Computed values

sodium lanthanum titanate (NaLaTi$_2$O$_6$) (P4/mmm), ε$_{biax}$ = +2% in the (100) plane
functional: PBEsol
volume: 12 Å^3/atom

NbSi$_5$CGe$_5$ (P3m1)
functional: PET-OMat-S (machine-learned potential)
volume: 20 Å^3/atom